{"formula": "LaCoSb2", "sg": "P4/nmm", "case": "(100) surface, 6.5 Å film", "xc": "PBEsol+SOC", "remark": "doubtful", "mean density of states in a window of roughly ±0.2 eV centred on EF [states/eV per atom]": 1.095}
{"formula": "LaIrAl3", "sg": "I4mm, no. 107", "xc": "BLYP", "mean density of states in a window of roughly ±0.2 eV centred on EF [states/eV per atom]": 0.612}